Simulation summary

Compound	Space group	System	Theory	Remark	Result
3C-silicon carbide	F4̄3m	Co replacing Si (Co_Si), uncharged, spin moment 1 μB per defect, 1e20 defects per cm³	PBEsol (partly with r²SCAN force constants) + T-matrix and Boltzmann transport	the same calculation in r2SCAN missed its lab check; leaves out scattering by the defect's spin or reorientation; rough, as its spin state depends on the k-points; rough, as an atom is too loosely held to be harmonic	average inverse relaxation time for phonon-defect scattering at 2 THz (mass term only) 0.10 ns⁻¹; average inverse relaxation time for phonon-defect scattering at 3 THz (mass term only) 0.63 ns⁻¹; average inverse relaxation time for phonon-defect scattering at 4 THz (mass term only) 2.8 ns⁻¹; average inverse relaxation time for phonon-defect scattering at 6 THz (mass term only) 42 ns⁻¹; average inverse relaxation time for phonon-defect scattering at 8 THz (mass term only) 90 ns⁻¹; average inverse relaxation time for phonon-defect scattering at 12 THz (mass term only) 40 ns⁻¹
alpha-gallia	-	B replacing Ga (B_Ga), q = +4, B relaxed off-site, no electron–phonon scattering, defect density 1e20 cm⁻³	r²SCAN + T-matrix and Boltzmann transport	this method missed its lab check on dopants that give free carriers; rough, as an atom is too loosely held to be harmonic	average inverse relaxation time for phonon-defect scattering at 1.5 THz (mass term only) 0.16 ns⁻¹; average inverse relaxation time for phonon-defect scattering at 2 THz (mass term only) 0.49 ns⁻¹; average inverse relaxation time for phonon-defect scattering at 3 THz (mass term only) 2.5 ns⁻¹; average inverse relaxation time for phonon-defect scattering at 4 THz (mass term only) 11 ns⁻¹; average inverse relaxation time for phonon-defect scattering at 6 THz (mass term only) 50 ns⁻¹; average inverse relaxation time for phonon-defect scattering at 8 THz (mass term only) 61 ns⁻¹
zinc(II) oxide	-	N replacing O (N_O), defect conc. 1E20/cm3, q = +1, 2 unpaired e⁻, excl. free-carrier scattering	PBEsol (partly with r²SCAN force constants) + T-matrix and Boltzmann transport	the same calculation in r2SCAN missed its lab check on dopants that give free carriers; leaves out scattering by the defect's spin or reorientation; from a small supercell, whose images affect the defect strongly; the longest shear waves are probably too slow; sensitive to a small gap between the defect's levels	average inverse relaxation time for phonon-defect scattering at 0.5 THz (mass term only) 1.1e-05 ns⁻¹; average inverse relaxation time for phonon-defect scattering at 1 THz (mass term only) 0.00016 ns⁻¹
ZnInGaO4	R3m	Sn on Zn's site, ordered model, charge +2, no free-carrier scattering, 1e20 defects/cm³	HSE06 (partly with r²SCAN force constants) + T-matrix and Boltzmann transport	the same calculation in r2SCAN missed its lab check on dopants that give free carriers; the real, disordered material conducts heat much less well	average inverse relaxation time for phonon-defect scattering at 1.5 THz (mass term only) 0.45 ns⁻¹